First-principles data

| Crystal | Space group | System | Theory | Result |
|---|---|---|---|---|
| alpha-platinum dioxide | P-3m1 | - | PBE+D3(BJ) | volume 12 Å³/atom |
| CoPtSi₄ (11-20) | R-3m | 5.8 Å film | r²SCAN+rVV10 | density of states within about 0.2 eV of the Fermi level 0.414 states/eV per atom |